crystal	space group	theory	density of states within about 0.4 eV of the Fermi level [states/eV per atom]
Au6Cu5	Immm, no. 71	BEEF-vdW	0.289